Calculated properties

When B2 AgLi (211) is calculated with r2SCAN, the surface energy γ is 0.8 J/m².
When Mg₂S₈Tm₅ (110) (Immm, no. 71) is calculated with r2SCAN, the surface energy γ is 0.6 J/m².
We ran r2SCAN on AsIn₂LiS₂ (001) (I4̄m2, no. 119) (remark: may be polar) and found that its surface energy γ is 1.1 J/m².
We ran r2SCAN on the (001) surface of Rb2Cu2TiS4 (P42/mcm) and found that its surface energy γ is 0.3 J/m².